Simulation summary

Q: What does r2SCAN meta-GGA give for BaIrZn3 in Imma?
A: The density ρ is 7.76 g cm⁻³, the atomisation energy per atom is 3.12 eV atom⁻¹ and the DOS(E<sub>F</sub>) is 0.369 per eV per atom.